First-principles data

| Crystal | System | Method | Hirshfeld spin population on the phenoxo ligand |
|---|---|---|---|
| gaseous SiCl3(OPh)⁺ | doublet, cation of: trichloro(phenoxy)silane | ωB97X-D3(BJ) | 0.98 |
| gaseous AlCl2(OPh)⁺ | doublet, cation of: dichloro(phenoxo)aluminium | ωB97X-D3(BJ) | 0.98 |